Computed values

Ga4MgSr (P-6m2); DFT (r2SCAN); magnetic moment 0.0 Bohr magnetons per atom
ordered MoTe0.5Se1.5(0 0 1) slab (Cmce); r²SCAN+D4; E_vac − E_VBM 5.2 eV